| Compound | System | Theory | Remark | Energy (enthalpy) with respect to AbC AcB stacking [meV per unit cell] | Interlayer spacing d (between the facing atomic planes) [Å] |
|---|---|---|---|---|---|
| anti-aligned van der Waals bilayer of SnS$_{2}$ with an AbC bottom layer and a CbA top layer | under a vertical pressure of 1 GPa, sites lettered from the bottom, anions in capitals | optB86b-vdW | not checked against measurements; sensitive to the choice of valence shells | 136.25 | 3.515 |